{"compound": "Ag₂CaSnO₄", "space_group": "P2/m, no. 10", "method": "DFT (r2SCAN)", "density [g/cm^3]": 6.613, "average nearest-neighbor distance ⟨dNN⟩ [Å]": 2.205, "cell length a [Å]": 5.872, "length of lattice vector b [Å]": 3.245, "cell parameter along the c axis [Å]": 6.418, "β angle of the conventional unit cell [deg]": 115.8}
{"compound": "NiMoF₆", "space_group": "R3̄, no. 148", "system": "+2.4% strain applied along the [0001] axis", "method": "DFT (PBEsol)", "remark": "doubtful: the gap is so narrow that the bands may be crossed or inverted", "computed energy gap [eV]": 0.03}
{"compound": "BiZnPTe", "space_group": "R-3m", "method": "rev-vdW-DF2", "hole eff. mass (directional harmonic avg.) [m₀]": 0.212}
{"compound": "Hf₃ZrSe₃Te₅", "space_group": "P3m1, no. 156", "system": "at 3 GPa", "method": "rev-vdW-DF2", "mean atomic volume [Å³ per atom]": 25.8}
{"compound": "NaMg5", "space_group": "P6/mmm", "method": "DFT (PBEsol)", "density [g/cm^3]": 1.503, "average nearest-neighbor distance ⟨dNN⟩ [Å]": 3.113, "cell length a [Å]": 6.032, "cell parameter along the c axis [Å]": 5.068, "mean distance between the sodium site and the 18 closest atoms [Å]": 3.787}
{"compound": "TaIr", "space_group": "Pmma, no. 51", "method": "optB88-vdW", "D(E) averaged from about 0.4 eV below to about 0.4 eV above EF [states/eV per atom]": 0.775}
{"compound": "In2BSbAs2", "space_group": "Imm2", "system": "+0.5% uniaxial strain along [100]", "method": "DFT (PBEsol)", "D(E) averaged from about 0.2 eV below to about 0.2 eV above EF [states/eV per atom]": 0.151, "energy relative to the unstrained structure [meV/atom]": 0.075, "uniaxial tensile stress (negative in compression) [GPa]": 0.326}
{"compound": "Ce2PdPt5Al4", "space_group": "Cmmm", "system": "on the lattice of Ca2PdPt5Al4", "method": "hybrid DFT (HSE06)", "remark": "doubtful", "D(E) averaged from about 0.4 eV below to about 0.4 eV above EF [states/eV per atom]": 0.365}
{"compound": "TaNb₄N₅", "space_group": "R3̄m, no. 166", "system": "at 1.5 GPa", "method": "DFT (r2SCAN)", "cell length a [Å]": 3.116, "cell parameter along the c axis [Å]": 38.12, "density [g/cm^3]": 9.679, "average nearest-neighbor distance ⟨dNN⟩ [Å]": 2.192, "shortest center-to-vertex distance in the Ta coordination polyhedron [Å]": 2.171, "maximum first-shell bond length around tantalum [Å]": 2.171}
{"compound": "Hf₃ZrS₅Se₃", "space_group": "P3m1, no. 156", "method": "PET-OMAD-S+D3(BJ) (machine-learned potential)", "Voigt–Reuss–Hill shear modulus [GPa]": 33.44, "modulus of elasticity (Hill average) [GPa]": 81.15, "single-crystal elastic constant C11 [GPa]": 127.8, "single-crystal elastic constant C12 [GPa]": 24.39, "single-crystal elastic constant C13 [GPa]": 18.08, "single-crystal elastic constant C33 [GPa]": 68.29}
{"compound": "Bi₃SbSeTe₅", "space_group": "Pm, no. 6", "system": "biaxially strained by +1% in the (001) plane", "method": "rVV10", "remark": "doubtful: the gap is so narrow that the bands may be crossed or inverted", "computed Eg^dir [eV]": 0.086}
{"compound": "Cs₂NiBrCl₅", "space_group": "I4mm, no. 107", "system": "biaxially strained by -1.2% in the (001) plane", "method": "sX-LDA", "electron effective mass [m₀]": 1.08}
{"compound": "Ag₈Pb", "space_group": "I4/mmm, no. 139", "method": "PET-OMat-S (machine-learned potential)", "single-crystal elastic constant C44 [GPa]": 26.90, "VRH Poisson's ratio": 0.396, "longitudinal acoustic velocity (polycrystalline average) [km/s]": 3.067, "polycrystalline transverse sound velocity [km/s]": 1.273, "ΘD (elastic) [K]": 160.5}
{"compound": "C8H20Cu2I2N4S4", "space_group": "P-1", "system": "at 1 GPa", "method": "DFT-LDA", "remark": "doubtful: the cell may not be fully relaxed", "hole eff. mass (directional harmonic avg.) [m₀]": 3.534}
{"compound": "Ba₄Nb₂O₉", "space_group": "P6₃/m, no. 176", "method": "SevenNet-l3i5 (machine-learned potential)", "mean atomic volume [Å³ per atom]": 18.4}
{"compound": "BaGa2SnO6", "space_group": "P4/mmm", "method": "DFT (PBEsol)", "ΔEf [eV atom⁻¹]": -1.71}